Computed values

r²SCAN-D4//ωB97X-D3(BJ) predicts that the gas-phase ion-pair formation e⁻ + SiF4(thf) → SiF4⁻ + THF⁺ + e⁻ (thf: tetrahydrofuran) (remark: not checked against measurements) has a thermodynamic threshold energy at 0 K of 9.40 eV. ωB97M-V//ωB97X-D3(BJ) predicts that the gas-phase DI process e⁻ + Sn(SH)4 → 2e⁻ + Sn(SH)3⁺ + SH (remark: not checked against measurements) has a thermodynamic threshold energy at 0 K of 10.08 eV. B2GP-PLYP-D3(BJ)//ωB97X-D3(BJ) gives the gas-phase ion-pair formation e⁻ + Fe(C4H6)(CO) → Fe(C4H6)⁻ + CO⁺ + e⁻ (ligand: butadiene) (remark: not checked against measurements; a ground state's spin is unsure) a thermodynamic threshold energy at 0 K of 15.55 eV. CCSD(T)//ωB97X-D3(BJ) predicts that the gas-phase dissociative ionization e⁻ + OsOF3 → OsF3 + O⁺ + 2 e⁻ (remark: not checked against measurements; some of this molecule's thresholds have a large triples correction) has a thermodynamic threshold energy at 0 K of 18.94 eV. ωB97M-V//ωB97X-D3(BJ) predicts that the gas-phase dissociative ionization e⁻ + W(OMe)2 → W(OMe)⁺ + OCH3 + 2 e⁻ (remark: not checked against measurements; a ground state's spin is unsure) has a thermodynamic threshold energy at 0 K of 12.35 eV. ωB97M-V//ωB97X-D3(BJ) predicts that the gas-phase ion-pair formation e⁻ + Te(SiMe3) → Te⁻ + SiMe3⁺ + e⁻ (remark: not checked against measurements) has a thermodynamic threshold energy at 0 K of 7.11 eV. B2GP-PLYP-D3(BJ)//ωB97X-D3(BJ) predicts that the gas-phase ion-pair formation e⁻ + Y(NH2)3 → Y(NH2)2⁺ + NH2⁻ + e⁻ (remark: not checked against measurements) has a thermodynamic threshold energy at 0 K of 9.00 eV. PBE0-D3(BJ)//ωB97X-D3(BJ) gives the gas-phase dissociative electron attachment e⁻ + Mn(allyl)2 → Mn(allyl) + allyl⁻ (remark: not checked against measurements; a ground state's spin is unsure) a thermodynamic threshold energy at 0 K of 1.65 eV. r²SCAN-D4//ωB97X-D3(BJ) gives the gas-phase dissociative ionization e⁻ + HfCl3(NEt2) → HfCl3⁺ + NEt2 + 2 e⁻ (remark: not checked against measurements) a thermodynamic threshold energy at 0 K of 11.80 eV. PBE0-D3(BJ)//ωB97X-D3(BJ) gives the gas-phase dissociative ionization e⁻ + Zr(NH2)(NMe2)2 → Zr(NMe2)2 + NH2⁺ + 2 e⁻ (remark: not checked against measurements; a ground state's spin is unsure) a thermodynamic threshold energy at 0 K of 15.47 eV. ωB97M-V//ωB97X-D3(BJ) gives the gas-phase ion-pair formation e⁻ + Te(iPr)Cl → TeCl⁻ + iPr⁺ + e⁻ (remark: not checked against measurements) a thermodynamic threshold energy at 0 K of 7.02 eV. r²SCAN-D4//ωB97X-D3(BJ) gives loss of neutral PH3 on electron ionization of gas-phase Ir(PH3) to leave Ir⁺ and 2 free electrons (remark: not checked against measurements; a ground state's spin is unsure) a thermodynamic threshold energy at 0 K of 11.12 eV. PBE0-D3(BJ)//ωB97X-D3(BJ) gives dissociative electron attachment to gas-phase FeS2 yielding FeS⁻ + S (remark: not checked against measurements; a ground state's spin is unsure) a thermodynamic threshold energy at 0 K of 1.09 eV. PBE0-D3(BJ)//ωB97X-D3(BJ) gives the process e⁻ + BH(OH)2 → BH(OH)⁻ + OH (DEA, gas phase) (remark: not checked against measurements) a thermodynamic threshold energy at 0 K of 6.26 eV. r²SCAN-D4//ωB97X-D3(BJ) predicts that the gas-phase dissociative electron attachment e⁻ + TiCpCl2 → TiCpCl + Cl⁻ (remark: not checked against measurements) has a thermodynamic threshold energy at 0 K of 1.02 eV. r²SCAN-D4//ωB97X-D3(BJ) predicts that the gas-phase dissociative ionization e⁻ + ZnEt(NEtMe) → ZnEt⁺ + NEtMe + 2 e⁻ (remark: not checked against measurements) has a thermodynamic threshold energy at 0 K of 9.84 eV. r²SCAN-D4//ωB97X-D3(BJ) gives the gas-phase dissociative ionization e⁻ + BMe3(NMe3) → BMe3 + NMe3⁺ + 2 e⁻ (remark: not checked against measurements) a thermodynamic threshold energy at 0 K of 8.06 eV. CCSD(T)//ωB97X-D3(BJ) gives dissociative electron attachment to gas-phase SnOBr yielding SnBr⁻ + O (remark: not checked against measurements) a thermodynamic threshold energy at 0 K of 1.89 eV. PBE0-D3(BJ)//ωB97X-D3(BJ) gives the gas-phase dissociative electron attachment e⁻ + Rh(thd)(CO) → Rh(CO)⁻ + thd (thd: 2,2,6,6-tetramethyl-3,5-heptanedionato) (remark: not checked against measurements) a thermodynamic threshold energy at 0 K of 2.34 eV. B2GP-PLYP-D3(BJ)//ωB97X-D3(BJ) predicts that the gas-phase dissociative ionization e⁻ + GeH(OMe)2 → GeH(OMe) + OCH3⁺ (rearranged) + 2 e⁻ (remark: not checked against measurements) has a thermodynamic threshold energy at 0 K of 9.37 eV. r²SCAN-D4//ωB97X-D3(BJ) predicts that the NCO⁺ + AlH2 + 2e⁻ fragmentation channel of gas-phase AlH2(NCO) under electron impact (remark: not checked against measurements) has a thermodynamic threshold energy at 0 K of 16.88 eV. r²SCAN-D4//ωB97X-D3(BJ) predicts that the electron-induced dipolar dissociation of gaseous C2H5Br into H⁻ and CH3CHBr⁺ (parent molecule: bromoethane) (remark: not checked against measurements) has a thermodynamic threshold energy at 0 K of 11.08 eV. B2GP-PLYP-D3(BJ)//ωB97X-D3(BJ) predicts that the EI fragmentation AuF + e⁻ → F⁺ + Au + 2e⁻ in the gas phase (remark: not checked against measurements) has a thermodynamic threshold energy at 0 K of 20.28 eV. ωB97M-V//ωB97X-D3(BJ) gives the gas-phase dissociative ionization e⁻ + FeH2(CO)4 → FeH2(CO)3 + CO⁺ + 2 e⁻ (remark: not checked against measurements) a thermodynamic threshold energy at 0 K of 15.97 eV.